Calculated properties

compound  space group  system  theory  remark  result
TaAgPtPd  I-4m2  -  hybrid DFT (HSE06)  -  density of states within about 0.2 eV of the Fermi level 0.732 states/eV per atom; mean Fermi velocity 2.967 10⁵ m/s
Sc4S  R-3m  at 2 GPa  r²SCAN+D3(BJ)  -  density of states within about 0.2 eV of the Fermi level 1.175 states/eV per atom
HfPdGeSi  Pmn21  on the lattice of TiPdGeSi  HSE12  -  density of states within about 0.2 eV of the Fermi level 0.264 states/eV per atom
Pt2Rh3Al5  P4/mmm  -  vdW-DF3-opt2  -  density of states within about 0.2 eV of the Fermi level 0.418 states/eV per atom
orthorhombic TaNbVN3 (tantalum niobium vanadium nitride)  Amm2, orthorhombic  -  hybrid DFT (HSE06)  -  density of states within about 0.2 eV of the Fermi level 0.044 states/eV per atom
cubic NbRu2Ge (niobium ruthenium germanide)  Fm-3m, cubic  -  r²SCAN+SOC  -  density of states within about 0.2 eV of the Fermi level 1.437 states/eV per atom; mean Fermi velocity 1.774 10⁵ m/s
NiAu3  P4/mmm  -  WC  -  density of states within about 0.2 eV of the Fermi level 0.624 states/eV per atom; mean Fermi velocity 4.286 10⁵ m/s
rhombohedral tin ditelluride (SnTe2)  R-3m, rhombohedral  lattice fixed to that of ZrTe2  HSE06+D3(BJ)  -  density of states within about 0.2 eV of the Fermi level 0.376 states/eV per atom
tetragonal ordered Zr2Ge0.5Si0.5  I422, tetragonal  -  DFT (r2SCAN)  -  density of states within about 0.2 eV of the Fermi level 0.444 states/eV per atom
tetragonal intermetallic Mg3Sc2Au2Zn  P-4m2, tetragonal  -  sX-LDA  -  density of states within about 0.2 eV of the Fermi level 0.468 states/eV per atom
cubic intermetallic AuCu4Ag  F-43m, cubic  lattice fixed to that of AuCu4In  TM  -  density of states within about 0.2 eV of the Fermi level 0.335 states/eV per atom
orthorhombic intermetallic W2IrPt  Pmmm, orthorhombic  -  hybrid DFT (HSE06)  -  density of states within about 0.2 eV of the Fermi level 0.415 states/eV per atom; mean Fermi velocity 6.194 10⁵ m/s
trigonal Nb3Se2Te4  P3m1, trigonal  under an applied pressure of 1 GPa  DFT (LDA)  -  density of states within about 0.2 eV of the Fermi level 0.982 states/eV per atom
BaSr3Zn2  P4mm  +2% uniaxial strain along [001]  DFT-PBEsol  -  density of states within about 0.2 eV of the Fermi level 0.812 states/eV per atom; energy relative to the unstrained cell 1.440 meV/atom; uniaxial stress, positive in tension 0.600 GPa
rhombohedral InGeTe2  R-3m, rhombohedral  -  DFT-PBEsol  -  density of states within about 0.2 eV of the Fermi level 0.413 states/eV per atom; mean Fermi velocity 7.502 10⁵ m/s; Drude plasma energy (mean over directions) 5.315 eV; Drude plasma energy (in the basal plane) 5.249 eV; Drude plasma energy (along c) 5.446 eV; resistivity times mean free path, ρλ (mean over directions) 15.12 10⁻¹⁶ Ω m²
Fr2ZnF5  P4/mmm  +2% uniaxial strain along [110]  DFT-PBEsol  doubtful: the average over energy may be far from the value at the Fermi level itself, and can even change the other way  density of states within about 0.2 eV of the Fermi level 0.890 states/eV per atom